With r²SCAN, we obtain for AsBNi₁₂Pt₁₂Si₂₂ [P1, no. 1] a net moment of 0.00 μB/atom.
With r²SCAN, we obtain for As₆OSe₂Sn₉ [Cm, no. 8] an energy of formation of -0.20 eV/atom.
With RPBE, we obtain for the (31-1) surface of Zr2Tc2C3 [C2/m] (remark: on (31−1), nearest to Tc) a barrier to splitting gaseous CO in RPBE of 0.02 eV.
With revTPSS, we obtain for BaCuAs [P213] a calculated band gap of 0.73 eV.
With r²SCAN, we obtain for LaTiTaO6 [P-31m] a volume of 13.7 Å³/atom.
Calculations on Ca₃NaP₈Sn₈ [R3̄m, no. 166] with r²SCAN yield a volume of 24.2 Å³/atom.
Calculations on the (3 1 4̄) surface plane of Ac₄Ge₆Mg₇ [C2/m, no. 12] with r²SCAN yield a surface energy of 0.80 J/m2.
Calculations on NaS₄SiSr₄ [P4̄2m, no. 111] with HSE06 yield a calculated least direct gap of 1.10 eV and a calculated band gap with spin-orbit coupling of 0.70 eV.
With r²SCAN, we obtain for MoSn15Ge16Si31As [P1] a volume of 24.0 Å³/atom.
Calculations on CdO₈P₂Sr₂ [R3, no. 146] with r²SCAN yield a binding energy of a hydrogen-like donor of 52.91 meV, an orbital radius of a hydrogen-like donor of 8.8 Å and a static permittivity that screens a point charge of 16.8.
With r²SCAN, we obtain for C₃N₁₀Sc₆ [R3̄m, no. 166] a net moment of 0.00 μB/atom.
Calculations on Cs2HgSiTe4 [C2] with r2SCAN+rVV10 yield a density of 5.19 g/cm³, an energy above competing phases of 11 meV/atom and a cohesive energy of 2.82 eV/atom.
Calculations on Ca₃InTe₄Tl [P3̄m1, no. 164] with r²SCAN yield a net moment of 0.00 μB/atom.
Calculations on O₃₂PbSn₇Sr₁₆ [P2/m, no. 10] with r2SCANh yield a volume of 14.9 Å³/atom.
With r²SCAN, we obtain for the (10-1) surface of Sc4Hf2N5 [C2/m] a surface energy of 1.56 J/m2.
Calculations on the (101̄2) surface plane of BaCa₂O₃ [P3̄m1, no. 164] with r²SCAN yield a surface energy of 0.50 J/m2.
With r²SCAN, we obtain for the (0001) surface plane of RuSe₈Ti₄ [P3̄m1, no. 164] (remark: on (0001), next to Ru) a barrier to splitting gaseous H2 in r2SCAN of 0.08 eV, a barrier to splitting adsorbed H2 in r2SCAN of 0.27 eV, a transition-state energy for splitting H2 in r2SCAN of 0.08 eV and an energy of H2's fragments side by side in r2SCAN of -0.17 eV.
With r²SCAN, we obtain for Co₂Ga₃Mn [P3̄m1, no. 164] an energy of formation of -0.14 eV/atom.
With r2SCAN, against HSE06's band edges, we obtain for a substitutional zirconium impurity at the niobium site (Zr_Nb) in Cu₁₅Nb₄S₂₀Ta [P4̄, no. 81] a defect's acceptor level, above the valence-band top of 0.38 eV and a defect's deepest level, from the nearer band edge of 0.38 eV.
With r²SCAN, we obtain for the (1 1 2) surface plane of Be₉Cu₂Pt [P4̄m2, no. 115] a work function of 4.45 eV.
With r²SCAN, we obtain for La₂O₉Pd₃ [I23, no. 197] a volume of 13.3 Å³/atom.
With r²SCAN, we obtain for Zn2SnSiAs4 [I-4] a net moment of 0.00 μB/atom.
With r²SCAN, we obtain for the (101̄0) surface plane of C₂MoTa [P6₃/mmc, no. 194] a work function of 4.92 eV.
Calculations on Cu₂O₅Ti₂ [P1̄, no. 2] with r²SCAN yield an energy of formation of -2.29 eV/atom.